First-principles data

Q: What does ωB97X-D3(BJ) give for gaseous [(CuF)2]⁺ (doublet, cation of: copper monofluoride dimer)?
A: The least positive Hirshfeld charge on one Cu atom is 0.73 e, the most positive Hirshfeld charge on one Cu atom is 0.96 e, the least positive Hirshfeld charge on one F atom is -0.36 e, the most positive Hirshfeld charge on one F atom is -0.34 e, the lowest Hirshfeld spin population on one Cu atom is 0.00 and the highest Hirshfeld spin population on one Cu atom is 0.84.

Q: What does ωB97X-D3(BJ) give for gaseous [(CuH)2]⁻ (doublet, anion of: copper monohydride dimer)?
A: The least positive Hirshfeld charge on one Cu atom is -0.35 e, the most positive Hirshfeld charge on one Cu atom is -0.08 e, the least positive Hirshfeld charge on one H atom is -0.33 e, the most positive Hirshfeld charge on one H atom is -0.24 e, the lowest Hirshfeld spin population on one Cu atom is 0.09 and the highest Hirshfeld spin population on one Cu atom is 0.86.